Calculated properties

26.8B2O3–18.1Na2O–31.9SiO2–23.2GeO2 glass (mol%) by r2SCAN meta-GGA (remark: a learned potential made the glass) → static dielectric constant 5.31
66.7SiO2–23.3B2O3–10P2O5 glass (mol%) by r²SCAN+rVV10 (remark: a learned potential made the glass) → density ρ 2.190 g cm⁻³, Young modulus 46.1 GPa, cation coordination number (mean) 3.70, average bond distance 1.535 Å, formation energy per atom (E_form) -2.70 eV atom⁻¹
76.5SiO2–14.2B2O3–9.3Na2O glass (mol%) by r2SCAN meta-GGA (remark: a learned potential made the glass) → static dielectric constant 4.54
66.7SiO2–20Li2O–13.3B2O3 glass (mol%) by r2SCAN meta-GGA (remark: a learned potential made the glass) → static dielectric constant 5.22
Si0.57B0.43O0.647N0.759 glass by r²SCAN+rVV10 (remark: a learned potential made the glass) → density ρ 2.467 g cm⁻³, Young modulus 137 GPa, cation coordination number (mean) 3.55, average bond distance 1.600 Å, formation energy per atom (E_form) -1.73 eV atom⁻¹
La0.75Zr0.25O1.438N0.125 glass by r2SCAN meta-GGA (remark: a learned potential made the glass) → static dielectric constant 23.8
amorphous La88Si12 oxide by r²SCAN+rVV10 (remark: a learned potential made the glass) → density ρ 5.960 g cm⁻³, Young modulus 76.7 GPa, cation coordination number (mean) 6.27, average bond distance 2.401 Å, formation energy per atom (E_form) -3.62 eV atom⁻¹
Ge29As22Sb19Te30 glass by r²SCAN with HSE06's shift (remark: a learned potential made the glass) → refractive index at 1550 nm 4.976
71SiO2–29B2O3 glass (mol%) by r²SCAN with HSE06's shift (remark: a learned potential made the glass) → theoretical band gap energy by the Tauc method 8.09 eV, refractive index at 633 nm 1.476
non-crystalline Ca68Ti20La12 by r2SCAN meta-GGA (remark: a learned potential made the glass) → density ρ 2.370 g cm⁻³, average CN 12.1, average bond distance 3.728 Å, formation energy per atom (E_form) 0.194 eV atom⁻¹
Sb20Ge16Se64 glass by r2SCAN meta-GGA (remark: a learned potential made the glass) → static dielectric constant 13.5
Al0.48Si0.27Y0.25O1.189N0.297 glass by r²SCAN with HSE06's shift (remark: a learned potential made the glass) → theoretical band gap energy by the Tauc method 5.10 eV, refractive index at 633 nm 1.821
Ge13Te87 glass by r²SCAN+rVV10 (remark: a learned potential made the glass) → density ρ 5.572 g cm⁻³, Young modulus 19.8 GPa, average CN 2.43, average bond distance 2.757 Å, formation energy per atom (E_form) 0.0960 eV atom⁻¹
83.7TiO2–16.3Bi2O3 glass (mol%) by r²SCAN with HSE06's shift (remark: a learned potential made the glass) → theoretical band gap energy by the Tauc method 3.58 eV, refractive index at 633 nm 2.480
Ge48Se47Te5 glass by r²SCAN with HSE06's shift (remark: a learned potential made the glass) → refractive index at 1550 nm 3.540
amorphous Si oxynitride with 33% N by r2SCAN meta-GGA (remark: a learned potential made the glass) → static dielectric constant 5.07
C91Si9 glass (density 3.102 g/cm³) by r²SCAN+rVV10 (remark: a learned potential made the glass) → Young modulus 547 GPa, average CN 3.71, average bond distance 1.605 Å, formation energy per atom (E_form) 0.610 eV atom⁻¹, scalar pressure 6.0 GPa
Ge43Si8S25Se24 glass by r²SCAN+rVV10 (remark: a learned potential made the glass) → density ρ 4.008 g cm⁻³, Young modulus 33.8 GPa, average CN 3.00, average bond distance 2.394 Å, formation energy per atom (E_form) -0.201 eV atom⁻¹
7.8Ta2O5–12.3TiO2–3.9Nb2O5–76TeO2 glass (mol%) by r²SCAN+rVV10 (remark: a learned potential made the glass) → density ρ 5.556 g cm⁻³, Young modulus 55.4 GPa, cation coordination number (mean) 4.55, average bond distance 1.953 Å, formation energy per atom (E_form) -1.78 eV atom⁻¹
As10Se53Te37 glass by r2SCAN meta-GGA (remark: a learned potential made the glass) → static dielectric constant 18.4
73.2ZnO–23.7SiO2–3.1Ga2O3 glass (mol%) by r²SCAN with HSE06's shift (remark: a learned potential made the glass) → refractive index at 633 nm 1.821
non-crystalline Ni61La18Au11P10 by r2SCAN meta-GGA (remark: a learned potential made the glass) → density ρ 8.934 g cm⁻³, average CN 10.9, average bond distance 2.747 Å, formation energy per atom (E_form) -0.383 eV atom⁻¹
69.1SiO2–23.5B2O3–7.4GeO2 glass (mol%) by r²SCAN+rVV10 (remark: a learned potential made the glass) → density ρ 2.160 g cm⁻³, Young modulus 43.8 GPa, cation coordination number (mean) 3.62, average bond distance 1.549 Å, formation energy per atom (E_form) -2.73 eV atom⁻¹
non-crystalline Ta56Ni26La18 by r2SCAN meta-GGA (remark: a learned potential made the glass) → density ρ 12.07 g cm⁻³, average CN 12.0, average bond distance 3.003 Å, formation energy per atom (E_form) 0.0564 eV atom⁻¹
55.6ZrO2–33.3TiO2–11.1La2O3 glass (mol%) by r2SCAN meta-GGA (remark: a learned potential made the glass) → static dielectric constant 25.9
Ge20Ag10Se50Te20 glass by r²SCAN with HSE06's shift (remark: a learned potential made the glass) → refractive index at 1550 nm 3.350
Si5Se62S33 glass by r²SCAN+rVV10 (remark: a learned potential made the glass) → density ρ 3.354 g cm⁻³, Young modulus 9.29 GPa, average CN 2.10, average bond distance 2.251 Å, formation energy per atom (E_form) 0.0154 eV atom⁻¹
Ge30S32Te20Se18 glass by r²SCAN with HSE06's shift (remark: a learned potential made the glass; this method failed a lab check: Tauc gap, between like materials) → theoretical band gap energy by the Tauc method 1.26 eV
amorphous B50Si50 oxynitride with 50% N by r²SCAN+rVV10 (remark: a learned potential made the glass) → cation coordination number (mean) 3.49, average bond distance 1.576 Å, formation energy per atom (E_form) -1.78 eV atom⁻¹
55TiO2-45HfO2 glass (mol%) by r²SCAN+rVV10 (remark: a learned potential made the glass) → density ρ 6.704 g cm⁻³, Young modulus 143 GPa, cation coordination number (mean) 6.17, average bond distance 2.033 Å, formation energy per atom (E_form) -3.50 eV atom⁻¹
66.2SiO2–27.1Al2O3–6.7Ta2O5 glass (mol%) by r2SCAN meta-GGA (remark: a learned potential made the glass) → formation energy per atom (ΔE_f) -2.98 eV atom⁻¹
82.4SiO2–17.6B2O3 glass (mol%) by r2SCAN meta-GGA (remark: a learned potential made the glass) → static dielectric constant 3.66